HSE06 predicts that an O atom (bonded to 1 Si at 1.67 Å and 2 Hf at 2.13 to 2.29 Å; 2.3 Å from the defect's centre; 0.2 Å into the amorphous SiO2 from the SiO2/HfO2 interface nearest the channel's upper face) at an O vacancy (charge +2; 0.9 Å into the amorphous HfO2 from the SiO2/HfO2 interface nearest the channel's upper face) in a stack of HfO2/SiO2/Si(110) (remark: one small model of the interface; includes a wider rearrangement of the stack) has an IAO partial charge on O in the ground state of -0.88 e.
HSE06 predicts that an O atom (bonded to 2 Al at 1.74 to 1.78 Å with an angle of 121°; 2.4 Å from the defect's centre; 0.4 Å into the amorphous In3GaZn2O8 from the interface) at C on O's site with added H (charge +5; 0.7 Å into the amorphous In3GaZn2O8 from the interface) in a stack of amorphous Al2O3 film on amorphous In3GaZn2O8 (remark: one small model of the interface; includes a wider rearrangement of the stack; an unsure alignment; atoms move off their sites) has an IAO partial charge on O in the ground state of -0.93 e.
HSE06 gives an O atom (bonded to 2 Si at 1.69 to 1.73 Å, 1 Zr at 2.47 Å and 1 Hf at 2.82 Å; 2.5 Å from the defect's centre; 0.3 Å into the amorphous SiO2 from the interface) at an O vacancy (charge +2; 0.4 Å into the orthorhombic Hf0.5Zr0.5O2 from the interface) in a stack of o-phase Hf0.5Zr0.5O2(100) on an amorphous SiO2 layer (remark: one small model of the interface; the alloy is an ordered stand-in) an IAO partial charge on O in the ground state of -0.90 e.
HSE06 gives an O atom (bonded to 2 Al at 1.75 to 1.85 Å and 1 Ga at 1.96 Å; 3.9 Å from the defect's centre; 1.1 Å into the amorphous Al2O3 from the interface at the Ga face (0001) of GaN) at an N vacancy (charge +3; 1.5 Å into the GaN from the interface at the Ga face (0001) of GaN) in a stack of GaN(0001)–Al2O3 interface structure (remark: one small model of the interface; the glass has partly ordered; includes a wider rearrangement of the stack; atoms move off their sites) an IAO partial charge on O in the ground state of -0.85 e.
HSE06 predicts that an O atom (bonded to 2 Si at 1.64 to 1.65 Å with an angle of 113°; 3.2 Å from the defect's centre; 5.2 Å into the amorphous SiO2 from the interface) at an O vacancy with added H (charge +1; 5.7 Å into the amorphous SiO2 from the interface) in a stack of model 2 of an amorphous SiO2 film on amorphous InGaZnO4 (remark: one small model of the interface) has an IAO partial charge on O in the ground state of -0.91 e.
HSE06 gives an O atom (bonded to 2 Si at 1.65 to 1.67 Å with an angle of 143°; 2.4 Å from the defect's centre; 0.4 Å into the Si from the interface) at interstitial H (charge 0; spin moment 1 μB; at the interface) in a stack of Si4O5N2 on Si(001) (remark: one small model of the interface; atoms move off their sites) an IAO partial charge on O in the ground state of -0.90 e.
HSE06 gives an O atom (bonded to 2 Si at 1.65 Å with an angle of 125°; 2.5 Å from the defect's centre; 1.4 Å into the Si0.75Ge0.25 from the interface) at interstitial H (charge 0; spin moment 1 μB; 0.6 Å into the amorphous SiO2 from the interface) in a stack of SiO2/strained-Si0.75Ge0.25(001) (in-plane lattice constant of Si) (remark: one small model of the interface; the alloy is an ordered stand-in; includes a wider rearrangement of the stack) an IAO partial charge on O in the ground state of -0.89 e.
HSE06 gives an O atom (bonded to 3 Zr at 1.99 to 2.64 Å; 1.6 Å from the defect's centre; 3.4 Å into the amorphous ZrO2 from the interface) at an O vacancy (charge +2; 4.2 Å into the amorphous ZrO2 from the interface) in a stack of amorphous ZrO2 film on amorphous Al2O3 (remark: one small model of the interface; includes a wider rearrangement of the stack; atoms move off their sites) an IAO partial charge on O in the ground state of -0.83 e.
HSE06 predicts that an O atom (bonded to 3 Al at 1.79 to 1.90 Å; 3.4 Å from the defect's centre; 3.8 Å into the amorphous Al2O3 from the other interface) at an O vacancy (charge +2; 4.4 Å into the amorphous Al2O3 from the interface) in a stack of amorphous Al2O3 film on amorphous SiO2 (remark: one small model of the interface; includes a wider rearrangement of the stack) has an IAO partial charge on O in the ground state of -0.90 e.